Computed values

Q: What does HSE give for GeTiO3 in P4mm?
A: The theoretical energy gap is 2.74 eV.

Task: estimate the LAK result for HfPd<sub>2</sub>NiSi<sub>4</sub> in Pm, monoclinic.
Answer: theoretical energy gap 0.00 eV

Q: What does PBEsol0 give for Sc<sub>2</sub>Ge<sub>2</sub>Se<sub>2</sub>S<sub>3</sub> in P3m1, trigonal (+1% biaxial strain in (0001), no Poisson relaxation)?
A: The theoretical energy gap is 1.94 eV.

Task: estimate the SCAN result for SbGaN<sub>2</sub> in P-4m2, tetragonal.
Answer: theoretical energy gap 0.00 eV

Q: What does GGA-PBEsol give for HfSi<sub>2</sub>O<sub>6</sub> in C2/c, monoclinic?
A: The theoretical energy gap is 5.47 eV.

Task: estimate the GGA-PBEsol result for a 2D slab of TaSnS<sub>3</sub>Se (-1% equibiaxial in-plane strain).
Answer: theoretical energy gap 0.00 eV

Q: What does GW (G₀W₀@PBE) give for GeSiO<sub>4</sub> in Cmmm, orthorhombic (+2% equibiaxial strain in (001))?
A: The theoretical energy gap is 5.06 eV.

Task: estimate the r2SCAN+rVV10 result for Sn<sub>2</sub>TeSe in P4/mmm, tetragonal.
Answer: theoretical energy gap 0.00 eV

Task: estimate the r2SCAN+rVV10 result for KCdSb in P63mc.
Answer: theoretical energy gap 0.32 eV

Task: estimate the MS2 result for InScN<sub>2</sub> in R3m, rhombohedral.
Answer: theoretical energy gap 1.20 eV

Q: What does GW (G₀W₀@PBEsol) give for Ga<sub>2</sub>AlP<sub>3</sub> in P3m1, trigonal?
A: The theoretical energy gap is 2.18 eV.

Task: estimate the HSE result for Sn2TiSiO8 in I-4m2.
Answer: theoretical energy gap 3.97 eV

Q: What does vdW-DF give for GeF<sub>2</sub> in Pnma, orthorhombic (uniaxial [010] strain of +1.5%)?
A: The theoretical energy gap is 4.25 eV.

Task: estimate the LDA result for SnGe<sub>3</sub>Se<sub>4</sub> in Pm, monoclinic (+1.5% equibiaxial strain in (001)).
Answer: theoretical energy gap 0.70 eV

Q: What does GGA-PBE give for HfZr<sub>2</sub>SiO<sub>8</sub> in Pmm2, orthorhombic?
A: The theoretical energy gap is 1.63 eV.

Q: What does HSE06@PBE give for Sn<sub>2</sub>S<sub>3</sub>Se in Cm, monoclinic?
A: The theoretical energy gap is 1.40 eV.